Calculated properties

At the r2SCAN+SOC level, Ir8PdPt in P4/m shows a density of states within about 0.2 eV of the Fermi level of 1.002 states/eV per atom.